Task: estimate the MACE-MPA-0 (machine-learned potential) result for a C atom occupying a P lattice site (site 3 of 5) in Nb8AsP7 in Amm2 (1/14 substitution).
Answer: energy of substitution 2.4 eV

Task: estimate the PBEsol result for Mn substituting for Fe in LiFeAl2O6 in C2/m (1 in 5) (remark: not the ground state; doubtful: two programs disagree under PBEsol).
Answer: energy of substitution -0.8 eV

Q: What does r2SCAN give for an As atom occupying a Ge lattice site in LaPtGeSi in P21/m (1/8 substitution)?
A: The energy of substitution is -0.5 eV.

Q: What does HSE06 give for an O atom occupying a N lattice site (site 2 of 4) in MgAl6HfN8 in C2/m (1/16 substitution) (remark: doubtful: it includes the strain energy of another functional's geometry)?
A: The energy of substitution is -1.8 eV.

Q: What does PBEsol give for Sb substituting for Ge in Zr4Co7Ge6 in Im-3m (1 in 12)?
A: The energy of substitution is 0.9 eV.

Q: What does MACE-MPA-0 (machine-learned potential) give for a Fe atom occupying a Ta lattice site in Ta4N5 in I4/m (1/16 substitution)?
A: The energy of substitution is 2.1 eV.

Task: estimate the PBEsol result for a B atom occupying a C lattice site in V4AlC2 in Cmcm (1/12 substitution).
Answer: energy of substitution 0.6 eV

Q: What does optB88-vdW give for Cd substituting for In in InAl4P3Sb2 in R3m (1 in 4) (remark: doubtful: it includes the strain energy of another functional's geometry)?
A: The energy of substitution is 0.3 eV.